Computed values

| Crystal | Case | Functional | Remark | Result |
|---|---|---|---|---|
| *HCOOH → *COOH + *H on (CH3)3CN*-precovered Mo(321), 3.0 (CH3)3CN* nm⁻² | periodic surface cell of 1.67 square nanometres | harmonic transition-state theory on RPBE//rev-vdW-DF2 | the layer rearranges into a lower form than its reference; the layer has a lower arrangement that the search missed; counts from the reactant's rearranged layer; the search may have missed a lower arrangement of the layer | log10 of the forward rate constant in s⁻¹ at 200 °C 12.1; log10 of the forward rate constant in s⁻¹ at 300 °C 12.3; log10 of the forward rate constant in s⁻¹ at 400 °C 12.4; log10 of the backward rate constant in site⁻¹ s⁻¹ at 300 °C and unit coverages 3.6 |
| H2O* → OH* + H* on Ru(10-15) precovered with 1.2 dmbd nm⁻² | 1.69 nm² cell, dmbd: 2,3-dimethylbutadiene | harmonic transition-state theory on RPBE//rev-vdW-DF2 | - | log10 of the forward rate constant in s⁻¹ at 200 °C 7.9; log10 of the forward rate constant in s⁻¹ at 300 °C 8.7; log10 of the forward rate constant in s⁻¹ at 400 °C 9.3; log10 of the backward rate constant in site⁻¹ s⁻¹ at 300 °C and unit coverages 0.2 |
| the reaction HCOOH* → HCOO* + H* on Ir(111) precovered with 1.9 (EtCp) per nm² | 1.61 nm² cell | harmonic transition-state theory on rev-vdW-DF2 | this method missed its lab check on clean surfaces' barriers | log10 of the forward rate constant in s⁻¹ at 200 °C 10.9; log10 of the forward rate constant in s⁻¹ at 300 °C 11.0; log10 of the forward rate constant in s⁻¹ at 400 °C 11.0; log10 of the backward rate constant in site⁻¹ s⁻¹ at 300 °C and unit coverages 7.7 |
| reaction SiH2I2* → SiHI2* + H* on Co/Si-terminated CoSi(100) precovered with 1.9 (Cp) per nm² | periodic surface cell of 1.56 square nanometres | harmonic transition-state theory on optB88-vdW//rev-vdW-DF2 | the same calculation in rev-vdW-DF2 missed its lab check on clean surfaces' barriers; it may split as it lands | log10 of the forward rate constant in s⁻¹ at 200 °C 9.4; log10 of the forward rate constant in s⁻¹ at 300 °C 10.1; log10 of the forward rate constant in s⁻¹ at 400 °C 10.6 |
| dissociation of adsorbed SiH2Cl2 into SiH2Cl* and Cl* on the Ni/Si-terminated (111) surface of NiSi at a Cl precoverage of 6.9 nm⁻² | periodic surface cell of 1.16 square nanometres | harmonic transition-state theory on RPBE//rev-vdW-DF2 | the reactant is unbound in this method, so this means little | log10 of the forward rate constant in s⁻¹ at 200 °C -12.2; log10 of the forward rate constant in s⁻¹ at 300 °C -8.2; log10 of the forward rate constant in s⁻¹ at 400 °C -5.4 |
| CH3OH* → CH3* + OH* on the Al/Cu-terminated η2-CuAl(001) surface, indexed with b < c < a | - | harmonic transition-state theory on optB88-vdW//rev-vdW-DF2 | the same calculation in rev-vdW-DF2 missed its lab check on barriers | log10 of the forward rate constant in s⁻¹ at 200 °C 2.4; log10 of the forward rate constant in s⁻¹ at 300 °C 4.3; log10 of the forward rate constant in s⁻¹ at 400 °C 5.7; log10 of the backward rate constant in site⁻¹ s⁻¹ at 300 °C and unit coverages -12.3; reactive sticking coefficient at 300 °C (log10) -3.3 |
| the reaction Al(C2H5)(acac)* → Al(acac)* + C2H5* on Al/Ru-terminated RuAl(110) | acac: acetylacetonate | harmonic transition-state theory on rev-vdW-DF2 | this method missed its lab check on barriers | log10 of the forward rate constant in s⁻¹ at 200 °C 8.5; log10 of the forward rate constant in s⁻¹ at 300 °C 9.7; log10 of the forward rate constant in s⁻¹ at 400 °C 10.4; log10 of the backward rate constant in site⁻¹ s⁻¹ at 300 °C and unit coverages 10.6 |
| SiH3N(CH3)2* → SiH2N(CH3)2* + H* on Ni-precovered, Si-terminated NiSi2(111) (15.6 Ni/nm²) | periodic surface cell of 1.15 square nanometres | harmonic transition-state theory on rev-vdW-DF2 | this method missed its lab check on clean surfaces' barriers; may be too fast, as any rise to the separated fragments isn't counted | log10 of the forward rate constant in s⁻¹ at 200 °C 7.9; log10 of the forward rate constant in s⁻¹ at 300 °C 8.8; log10 of the forward rate constant in s⁻¹ at 400 °C 9.5; reactive sticking coefficient at 300 °C (log10) 0.0 |